N_O defect near the interface between amorphous HfO2 and the amorphous In2O3 beneath it, 5.5 Å into the amorphous In2O3 from interface 1
functional: HSE06 hybrid DFT
remark: one site in one model; one charge is only metastable; includes a wider rearrangement of the stack; an unsure charge correction; this method missed its lab check
(+5/+4) charge transition level above the VBM of amorphous In2O3: 3.12 eV